PBE0-D3(BJ)/SMD//B3LYP-D4 with 12 explicit outer waters run on exchange reaction C₂H₄O₂ + [NbO(OH)₄(H₂O)]⁻ ⇌ H₂O + [NbO(C₂H₃O₂)(OH)₃(H₂O)]⁻ in aq. solution, ligand, in any protonation state: acetate (remark: not checked against measurements, and ωB97M-V/SMD's mean absolute error on binding constants is 1.8 log units) finished: log10 of the equilibrium constant at 25 °C = 4.6
ωB97M-V/SMD//B3LYP-D4 with 12 explicit outer waters run on the aqueous equilibrium [VO2(H2O)4]⁺ + H2O2 ⇌ [VO(O2)(H2O)4]⁺ + H2O, ligand, in any protonation state: peroxide (remark: not checked against measurements, and ωB97M-V/SMD's mean absolute error on binding constants is 1.8 log units) finished: log10 of the equilibrium constant at 25 °C = 6.7, standard Gibbs energy of reaction at 25 °C = -38.5 kJ/mol
PBE0-D3(BJ)/SMD//B3LYP-D4 with 12 explicit outer waters run on aqueous equilibrium [WO2(O2)(OH)]⁻ + H2O2 ⇌ [WO(O2)2(OH)(H2O)]⁻, ligand, in any protonation state: peroxide (remark: not checked against measurements, and ωB97M-V/SMD's mean absolute error on binding constants is 1.8 log units) finished: log10 of the equilibrium constant at 25 °C = 4.9
ωB97M-V/SMD//B3LYP-D4 with 12 explicit outer waters plus a DLPNO-CCSD(T) correction found without them run on the aqueous equilibrium [PtCl3(OH)(H2O)2] + Cl⁻ + H⁺ ⇌ [PtCl4(H2O)2] + H2O (remark: not checked against measurements, and ωB97M-V/SMD's mean absolute error on binding constants is 1.8 log units) finished: log10 of the equilibrium constant at 25 °C = 6.0
ωB97M-V/C-PCM//B3LYP-D4 with no outer waters run on aqueous equilibrium [NbO(OH)4(H2O)]⁻ + C6H6O2 ⇌ [NbO(C6H4O2)(OH)2(H2O)]⁻ + 2 H2O, ligand, in any protonation state: catecholate (remark: not checked against measurements, and ωB97M-V/SMD's mean absolute error on binding constants is 8.1 log units) finished: log10 of the equilibrium constant at 25 °C = 10.1
r2SCAN-D4/SMD//B3LYP-D4 with 12 explicit outer waters run on the aqueous equilibrium [VO(O2)2(H2O)]⁻ + H2O2 ⇌ [VO(H2O2)(O2)2]⁻ + H2O, ligand, in any protonation state: peroxide (remark: not checked against measurements, and ωB97M-V/SMD's mean absolute error on binding constants is 1.8 log units) finished: log10 of the equilibrium constant at 25 °C = -2.8
ωB97M-V/SMD//B3LYP-D4 with 12 explicit outer waters plus a DLPNO-CCSD(T) correction found without them run on [MoO₂(OH)₂(H₂O)](aq) + C₆H₆O₂(aq) = [MoO₂(C₆H₅O₂)(OH)(H₂O)](aq) + H₂O, ligand, in any protonation state: catecholate (remark: not checked against measurements, and ωB97M-V/SMD's mean absolute error on binding constants is 1.8 log units) finished: log10 of the equilibrium constant at 25 °C = 9.1
PBE0-D3(BJ)/SMD//B3LYP-D4 with no outer waters run on [Ge(OH)₄](aq) + C₃H₄O₄(aq) = [Ge(C₃H₃O₄)(OH)₃](aq) + H₂O, ligand, in any protonation state: malonate (remark: not checked against measurements, and ωB97M-V/SMD's mean absolute error on binding constants is 8.1 log units) finished: log10 of the equilibrium constant at 25 °C = -2.6